* gas-phase ion-pair formation e⁻ + RuCpCl(CO)2 → RuCp(CO)2⁺ + Cl⁻ + e⁻: PBE0-D3(BJ)//ωB97X-D3(BJ) (remark: not checked against measurements) thermodynamic threshold (T = 0 K) 6.71 eV